r2SCAN+D3(BJ) run on silicon(IV) oxide in #140, Sb_Si, site fraction 1/8 finished: total magnetic moment per cell = 1 μ_B, highest spin magnetic moment among all atomic sites = 0.283 μ_B
HSE03 run on Al3SbAs2 in #156, neutral V_Sb, 24-site supercell (remark: doubtful) finished: total magnetic moment per cell = 0.500 μ_B, highest spin magnetic moment among all atomic sites = 0.040 μ_B
HSE06 run on Al3Sc5N8 in #187, neutral V_N (site 2 of 5), 48-site supercell (remark: doubtful) finished: total magnetic moment per cell = 0.000 μ_B, highest spin magnetic moment among all atomic sites = 0.002 μ_B
PBE+D3(BJ) run on stannite-type copper zinc tin sulphide, neutral Zn_Sn, 32-site supercell (remark: doubtful: the moment doesn't fit the electron count, so bands are partly filled on this k-mesh) finished: total magnetic moment per cell = 0.735 μ_B, highest spin magnetic moment among all atomic sites = 0.052 μ_B
LDA run on AlScMgO4 in #160, neutral Sc_i, 28-atom supercell, +0.5% in-plane biaxial strain, (0001)-oriented in the ordered crystal's frame (remark: doubtful) finished: total magnetic moment per cell = 0.189 μ_B, highest spin magnetic moment among all atomic sites = 0.097 μ_B
PW91 run on Ge3Si3N8 in #174, O_N (next to 3 Ge), 6.25% O-doped (remark: doubtful) finished: total magnetic moment per cell = 0.332 μ_B, highest spin magnetic moment among all atomic sites = 0.040 μ_B
PBEsol+D3 run on defect chalcopyrite cadmium selenogallate, neutral V_Ga (site 1 of 2), 35-site supercell (remark: doubtful) finished: total magnetic moment per cell = 1 μ_B
LAK run on Fe2TiBa3O9 in #164, neutral V_Fe (site 3 of 3), 30-site supercell finished: total magnetic moment per cell = 8.06 μ_B, highest spin magnetic moment among all atomic sites = 2.724 μ_B
LAK run on rutile-type manganous fluoride, Ni_Mn, site fraction 1/8 finished: total magnetic moment per cell = 3 μ_B, highest spin magnetic moment among all atomic sites = 4.604 μ_B
revPBE run on antifluorite dilithium selenide, Cl_Se, site fraction 1/16 (remark: doubtful: the moment doesn't fit the electron count, so bands are partly filled on this k-mesh) finished: total magnetic moment per cell = 0.531 μ_B, highest spin magnetic moment among all atomic sites = 0.010 μ_B
mBJ run on C40 chromium disilicide in #180, Re_Cr, site fraction 1/9 finished: total magnetic moment per cell = 0.949 μ_B, highest spin magnetic moment among all atomic sites = 0.344 μ_B
PBE run on lanthanum orthochromite in #167, neutral Li_i, 30-site supercell (remark: doubtful) finished: total magnetic moment per cell = 0.098 μ_B, highest spin magnetic moment among all atomic sites = 2.720 μ_B
PBEsol run on ZrLi8O6 in #148, N_O, 8.33% N-doped finished: total magnetic moment per cell = 0.999 μ_B, highest spin magnetic moment among all atomic sites = 0.502 μ_B
r2SCAN+rVV10 run on CrZrHfN3 in #156, Al_Cr, site fraction 1/6 (remark: doubtful) finished: total magnetic moment per cell = 2.719 μ_B
PBE run on MnZn4Te5 in Cm, neutral Mn-on-Te antisite (site 3 of 5), 30-atom cell finished: total magnetic moment per cell = 18 μ_B, highest spin magnetic moment among all atomic sites = 4.171 μ_B
AM05 run on Zn5S4Te in Cm, P substituting for S (site 2 of 4), 1 in 12 (remark: doubtful) finished: total magnetic moment per cell = 0.001 μ_B, highest spin magnetic moment among all atomic sites = 0.000 μ_B